* tetragonal Sn$_4$PtIr in P4/mmm, (101) surface plane, 11.1 Å film: SCAN+rVV10 density of states N(E) averaged over approximately E$_F$ ± 0.2 eV 0.256 states/eV per atom
* In3NP2 in Imm2: r2SCAN+D3(BJ)-ATM enthalpy of formation -0.2 eV/atom
* Hf2TaMoSi2 in Pmc21, V substituting for Ta, 1 in 4: MS-B86bl density of states N(E) averaged over approximately E$_F$ ± 0.4 eV 0.311 states/eV per atom
* rhombohedral GaCu$_2$AgSc$_4$ in R-3m, (10-10) surface plane, 4.0 Å film: HSE06 workfunction 3.2 eV
* monoclinic V$_5$As$_3$ in C2/c: GGA-PBEsol density of states N(E) averaged over approximately E$_F$ ± 0.4 eV 0.764 states/eV per atom
* tetragonal Zn$_2$NiFe in P4/mmm: LDA (remark: doubtful: it includes the strain energy of another functional's geometry) enthalpy of formation -0.1 eV/atom
* orthorhombic Pb$_3$TeO$_4$I$_2$ in Amm2: GGA-PBEsol bulk modulus 45 GPa
* hexagonal Ni$_5$Cr in P-62m, substitutional manganese on the nickel site (next to 3 Cr and 9 Ni), 1 in 30: r²SCAN substitutional energy 0.0 eV
* monoclinic Zn$_3$CdMg$_2$O$_6$ in Pm: r²SCAN lattice parameter a 4.592 Å, lattice parameter b 3.275 Å, c 9.927 Å
* tetragonal AuLaO in P4/nmm, substitutional zinc on the gold site, 1 in 16: LDA calculated largest gap near E$_F$ 0.249 eV, calculated gap between the highest occupied and lowest unoccupied levels 0.000 eV
* hexagonal Zr$_6$GeBi$_2$ in P-62m: PET-OMat-S (machine-learned potential) (remark: without LO-TO splitting) highest phonon wavenumber at q = 0 (without LO–TO splitting) 277 cm⁻¹
* orthorhombic Ni$_5$Pt$_3$Fe$_4$ in Amm2, neutral missing platinum atom (next to 6 Fe and 6 Ni), 24-atom cell: r2SCAN+rVV10 density of states N(E) averaged over approximately E$_F$ ± 0.4 eV 0.772 states/eV per atom, spin polarization near the Fermi level -61.20 %, net spin magnetic moment per cell 34.83 μ_B, highest spin moment of any atom 3.283 μ_B
* orthorhombic Ag$_2$Se in Pnma, (100) surface plane, 10.5 Å film: HSE06 (remark: doubtful: the cells may differ in a second way, such as a distortion that only some of them made, so their differences needn't come from the stated change) electron affinity χ 4.6 eV
* Ta3W2Mo3P8 in Pm, neutral W-on-Ta antisite (site 2 of 3), 32-atom cell: WC density of states N(E) averaged over approximately E$_F$ ± 0.4 eV 0.413 states/eV per atom
* tetragonal Ga$_2$Ni$_5$Sb in I4/mmm, (100) surface plane, 3.7 Å film: r2SCAN+rVV10 (remark: doubtful: the average over energy may be far from the value at the Fermi level itself, and can even change the other way) density of states N(E) averaged over approximately E$_F$ ± 0.2 eV 0.577 states/eV per atom
* trigonal CrLiRb$_2$I$_6$ in P-3m1, (10-10) surface plane, 6.8 Å film: HSE06 VBM depth below vacuum 5.9 eV